DFT results

Pt2Ni, (0001) film, about 13 Å thick ({111} on the underlying cubic axes), with Ir for the outermost Pt
functional: DFT-PBEsol
D(E) averaged from about 0.2 eV below to about 0.2 eV above EF: 1.581 states/eV per atom
spin polarisation in the vicinity of the Fermi level: -8.74 %
highest spin moment of any atom: 0.745 μB

rock-salt TbSe [Fm-3m], (110) surface, 4.1 Å film
functional: DFT-PBEsol
remark: doubtful: the average over energy may be far from the value at the Fermi level itself, and can even change the other way
D(E) averaged from about 0.2 eV below to about 0.2 eV above EF: 3.759 states/eV per atom

Co2Cu (10-10) [#164], film thickness 8.5 Å
functional: DFT-PBEsol
D(E) averaged from about 0.2 eV below to about 0.2 eV above EF: 0.867 states/eV per atom
spin polarisation in the vicinity of the Fermi level: -61.99 %
highest spin moment of any atom: 1.793 μB

Ag (silver) [#166], (10-11) surface, film thickness 12.3 Å
functional: PW91
D(E) averaged from about 0.2 eV below to about 0.2 eV above EF: 0.267 states/eV per atom